With PBEsol on rescaled r2SCAN geometries, we obtain for (0001) cleavage with Be replacing Ru atoms at the fracture plane in hexagonal Ru (P63/mmc, no. 194) (beryllium sheet concentration 3.95/nm², equivalent to 1 in every 4 primitive planar cells, neutral supercell, split at an interlayer distance of 2.13 Å) (remark: the same calculation in r2SCAN missed its lab check) a change in the relaxed work of separation per Be atom (its segregation energy from the crystal to the new surface, negative if it embrittles) of -0.84 eV and a relative change in the relaxed work of separation (from the pure crystal's) of -8.7 %.